r2SCAN meta-GGA run on Li4VCO6 [C2] finished: mean distance from the V site to its 3 nearest neighbours = 1.764 Å
DFT-LDA run on C1 Nb1 V1 [#10] finished: mean distance from the V site to its 3 nearest neighbours = 2.022 Å